Q: What does ωB97X-D3(BJ) give for the reactant complex of the gas-phase insertion Mo((CH3)3CN)2Cl2 + SiCl2 → Mo((CH3)3CN)2(SiCl3)Cl (2S+1 = 1)?
A: The ΔS with respect to the free reactants at 298 K and 1 bar is -181.9 J/(mol K), the Mo···Cl separation in the additional bonding contact between the reactants is 2.62 Å, the Mayer bond order for the additional inter-reactant Mo-Cl bond is 0.46 and the total Hirshfeld charge of the reactant 1 fragment is 0.12 e.

Task: estimate the ωB97X-D3(BJ) result for the reactant complex of the gas-phase protolysis WOCl₄ + CH₃C(O)OH → WO(CH₃C(O)O)Cl₃ + HCl (2S+1 = 1).
Answer: ΔS with respect to the free reactants at 298 K and 1 bar -159.8 J/(mol K) and total Hirshfeld charge of the reactant 1 fragment -0.17 e